Simulation summary

When Sc5Pt4Hg (#123) is calculated with DFT (LDA), the density of states within about 0.2 eV of the Fermi energy is 0.678 states/eV per atom.

We ran MS1 on Zr3Pd4In2 (#164) and found that its density of states within about 0.2 eV of the Fermi energy is 0.515 states/eV per atom.

We ran r²SCAN+rVV10 on Ta5Te2 (#139) and found that its density of states within about 0.2 eV of the Fermi energy is 0.616 states/eV per atom.

When Hf2Sn (#139) is calculated with MN15-L (remark: doubtful: the average over energy may be far from the value at the Fermi level itself, and can even change the other way), the density of states within about 0.2 eV of the Fermi energy is 0.465 states/eV per atom.